Simulation summary

Calculations on Pd4Pt4Sn [I4/mmm] with r²SCAN+rVV10, from the Fermi surface yield a mean intraband plasma frequency of 5.50 eV.
With PBEsol, with independent particles, we obtain for antiperovskite Er3TlC [Pm-3m] (gap: HSE06, wavelength: 365, period: 100, width: 30, height: 150) a n (film, λ = 365 nm) of 2.52 and a thin-film extinction coefficient (k) at λ = 365 nm of 2.68.
With r²SCAN+U, we obtain for Ba4CeMn3O12 [R-3m] an incompressibility of 124 GPa.
Calculations on O5S2Tb2Ti2 [I4/mmm] with r²SCAN+rVV10 yield a G of 69 GPa and an elastic modulus of 180 GPa.
With AMSET without the carriers' screening of phonons (r²SCAN's bands fitted to HSE06's, with spin-orbit coupling), we obtain for chalcopyrite CuGaTe2 [I-42d] a POP share of the total hole scattering rate at 600 K (pure crystal) of 89 %, an AMSET peak σS² along the most favorable axis divided by σS² along the least favorable axis at equal p-type doping and 600 K of 1.1, a peak thermoelectric power factor (PF) for holes along the most favorable axis calculated with AMSET at 600 K of 30.2 μW/(cm K²), a hole conductivity σp from AMSET (10¹⁹ holes/cm³, 600 K) of 129 S/cm and a hole drift mobility μ computed using AMSET at a carrier density of 10¹⁹ cm⁻³ and 600 K of 80 cm²/Vs.
With DFT-r2SCAN, we obtain for TiFe [Pm-3m] a net magnetization of 0.0 Bohr magnetons per atom.
With G0W0 from r²SCAN, we obtain for wurtzite MgTe a G0W0 Fermi surface complexity factor for holes of 1.0, a G0W0 hole effective mass along the lightest direction of 0.65 m_0, a maximum directional hole effective mass (G₀W₀) of 1.23 m_0, an assured hole complexity factor (G0W0) of 1.0 and an assured G0W0 hole DOS effective mass of 0.95 m_0.
With DFT-r2SCAN, we obtain for TiCuIn [Cmcm] (remark: the magnetic order is undecided) a largest atom-resolved magnetic moment of 0.53 μ_B, a μ_0M_s of 0.00 T, a spin polarization ratio at the Fermi energy (absolute value) of 0.00 % and a magnetic energy difference ΔE = E_other − EFM (lowest-energy other order) of -2 meV per magnetic atom.
Calculations on Fe7Al3 [C2/m] with r²SCAN+rVV10, with independent particles yield a thin-film extinction coefficient (k) at λ = 365 nm of 2.52 and a n (film, λ = 365 nm) of 2.08.
With DFT-r2SCAN, we obtain for Al16Pt3Sc4 [P4/mmm] a formation energy from the elements of -0.7 eV/atom.
With r²SCAN+U, we obtain for SrCoRuO5 [P21/c] a net magnetization of 0.0 Bohr magnetons per atom.
With HSEsol, we obtain for GeIn2S [I-42d] a calculated smallest direct gap of 0.68 eV, a ρ_calc of 5.16 g/cm^3 and a signed distance to the hull of all other phases (positive above) of 45 meV per atom.